Simulation summary

Formula & System & Theory & Remark & Result \\
\hline
Q³ α-cristobalite SiO$_{2}$(101) surface (4.9 SiOH nm⁻²) & band of the Hf-O stretch of OH bonded to Hf (one mode per cell) at the reacting site after the step O-Hf(C5H5)(NMe2)(OH)* + H2O → O-Hf(C5H5)(OH)2* + HNMe2 (earlier: HfCp(NMe2)3 binds at O-H and loses NMe2 as HNMe2, then H2O replaces the grafted group's NMe2 with OH, releasing HNMe2), supercell cross-section 1.6 nm² & r2SCAN+rVV10 & such values missed their lab check in r2SCAN+rVV10; the product may have lower forms; less sure, as it couples to atoms that were held & harmonic vibrational wavenumber ν̃ 595 cm-1; harmonic wavenumber after deuteration (H → D) 603 cm-1 \\
amorphous Si3N4 with 4.3 NH2 and 4.3 NH per nm² & band of the rock of CH3 bonded to N (the 3rd highest in wavenumber of 4 such; 3 modes per cell) at the reacting site after the step N-H* + Hf(NMe2)4 → N-Hf(NMe2)3* + HNMe2, 1.2 nm² cell & rev-vdW-DF2 & such values missed their lab check in r2SCAN+rVV10; one small patch, and a learned potential made the glass; the product may have lower forms & harmonic band position averaged over modes with intensities as weights 1118 cm-1 \\